Computed values

Task: estimate the DFT-r2SCAN result for a neutral bismuth vacancy defect (v_Bi) in BiNi2Y5 in Fmmm (32-atom cell, from the pure elements).
Answer: E_f 3.2 eV

Task: estimate the DFT-HSE06 result for a potassium dioxodithiomolybdate(001) slab in C2/c (8.2 Å film).
Answer: calculated band gap 3.5 eV

Task: estimate the TASK result for NpOSe in P4/nmm.
Answer: magnetic moment 1.0 Bohr magnetons per atom

Task: estimate the r2SCAN+rVV10 result for Sn2Te3 in R-3m.
Answer: a 4.226 angstrom, unit cell dimension c 30.79 angstrom, mass density 6.488 g/cm3, mean nearest-neighbour distance 2.990 angstrom and mean interlayer distance 10.26 angstrom

Q: What does DFT-PBEsol give for a CuAuBa2(110) slab in Fm-3m (8.2 Å film)?
A: The surface energy σ is 0.5 J m⁻².

Q: What does DFT-r2SCAN give for Ti substituting for In in In2Si2O7 in C2/m (1 in 8)?
A: The substitutional energy is -2.9 eV.

Q: What does DFT (LDA) give for δ-WN in P-6m2?
A: The N(E) within ~0.4 eV of E_F is 0.520 states/eV per atom.

Task: estimate the DFT-PBEsol result for the (010) surface of Zr5CN4 in Immm (9.1 Å film).
Answer: N(E) within ~0.2 eV of E_F 0.340 states/eV per atom

Task: estimate the r2SCAN+D3(BJ)+SOC result for BiLa14Mg in P4/mmm.
Answer: N(E) within ~0.4 eV of E_F 1.348 states/eV per atom

Q: What does GAM give for FeScC2 in P4/nmm?
A: The N(E) within ~0.4 eV of E_F is 0.472 states/eV per atom, the spin polarization ratio near the Fermi energy is -49.56 % and the maximum local spin moment is 1.324 μB.

Q: What does DFT-r2SCAN give for Mn2LiNa3Br4Cl4 in Pm?
A: The magnetic moment is 0.7 Bohr magnetons per atom.

Task: estimate the DFT-HSE06 result for a tin-on-phosphorus substitution (Sn_P) in Ag3PSe4 in Pmn2_1 (1 in 4).
Answer: substitutional energy 0.0 eV

Task: estimate the DFT-HSE06 result for a (110) film of Zr3RhN (about 9 Å thick (on the ordered crystal's own axes), with Sn for the outermost Zr) (remark: doubtful: this k-mesh is coarse for a metal).
Answer: vacuum work function 4.3 eV

Task: estimate the DFT-HSE06 result for a CuY3Mg3Ge2(10-10) slab in P-62m (18.6 Å film).
Answer: N(E) within ~0.2 eV of E_F 0.306 states/eV per atom

Task: estimate the SevenNet-l3i5 (machine-learned potential) result for a strontium-on-lanthanum substitution (Sr_La) in ScLaC in Pmmn (1 in 12) (remark: doubtful: it relaxed to a cell whose proportions differ from the given one's by over 8%).
Answer: substitutional energy 0.3 eV

Task: estimate the DFT-r2SCAN result for a hafnium-on-calcium substitution (Hf_Ca) in La5Ca in P4/mmm (1 in 4).
Answer: substitutional energy 1.1 eV

Task: estimate the BLYP result for a rubidium metavanadate(010) slab in Pbcm (17.0 Å film) (remark: doubtful: it includes the strain energy of another functional's geometry).
Answer: surface energy σ 0.2 J m⁻²

Task: estimate the DFT-PBEsol result for strontium carbonate in P2_1/m.
Answer: static dielectric constant 8
Experimentally, SrCO3 (phase not stated) has a static permittivity of 8.85 (291 K, at 0.2 MHz).

Q: What does DFT-HSE06 give for CuLiRbAs in P2_1/m?
A: The electron effective mass m* is 0.39 m_0.

Task: estimate the DFT-r2SCAN result for a Nb7Ta(100) slab in I4/mmm (4.6 Å film) (remark: doubtful).
Answer: N(E) within ~0.2 eV of E_F 1.290 states/eV per atom

Q: What does DFT-r2SCAN give for NiCo3B4 in Cm?
A: The ΔE_f is -0.3 eV/atom.

Task: estimate the r2SCAN+rVV10 result for a Co3Si(001) slab in Cmcm (10.9 Å film).
Answer: calculated band gap 0.0 eV
Measurements on bulk Co3Si (phase not stated) find a band gap of 0 eV (metallic, no gap).

Task: estimate the DFT-HSE06 result for a Ga5Rh6Sc(010) slab in Cmmm (12.8 Å film).
Answer: vacuum work function 4.9 eV

Q: What does PET-OMat-S (machine-learned potential) give for a W3Ta2Si10(100) slab in C2/m (12.5 Å film)?
A: The surface energy σ is 2.1 J m⁻².